Computed values

PBEsol+U+V (U and V by linear response) predicts that MnFeMoSb₂(PO₄)₆ (R3) (element: Mo) has a largest moment of an atom by PBEsol+U+V of 4.38 μB.
PBEsol+U+V (U and V by linear response) predicts that CrTa₁₆Mo₇O₄₈ (P1̄) (element: Mo) has a largest moment of an atom by PBEsol+U+V of 3.12 μB.
PBEsol+U+V (U and V by linear response) gives Zn5Ni24FeO30 (C2/m) (element: Fe) a largest moment of an atom by PBEsol+U+V of 3.41 μB.